Computed values

MnNi2 in P-3m1 by PBE => K0 245 GPa
ZnPt3 in No. 221, constrained to the Pt3Sn lattice by PBE => K0 112 GPa
GaCd2CuS4 in No. 121 by PET-MAD-S 1.6 (machine-learned potential) => K0 68 GPa
La in Fm-3m, at 8 GPa by MACE-MPA-0 (machine-learned potential) => K0 66 GPa [experiment: La (P63/mmc) at ambient pressure: bulk modulus = 28.4 GPa (polycrystal, 300 K)]